Q: What does GGA-PBE give for a neutral native gallium interstitial in tetragonal ordered Sc0.25Ga0.5Al0.25N [#111] (32-site supercell)?
A: The largest shift of a host atom is 1.130 Å.

Task: estimate the GGA-PBE result for a neutral native selenium interstitial in triclinic Nb2Se3 [#2] (30-site supercell).
Answer: largest shift of a host atom 1.013 Å